DFT results

Si2GeSn (space group Ama2, orthorhombic), (100)-oriented surface, 8.0 Å thick hydrogen-passivated film / rev-vdW-DF2 / computed energy gap: 0.99 eV
Cu2HfSSe2 (space group C2/m) / r2SCAN+D3(BJ) / computed energy gap: 0.88 eV
Ti2MoAl, (110) film, about 14 Å thick, with Ta for the outermost Ti / HSEsol / computed energy gap: 0.00 eV
hexagonal zirconium(II) oxide, (10-10)-oriented surface, film thickness 16.7 Å / HISS / computed energy gap: 0.00 eV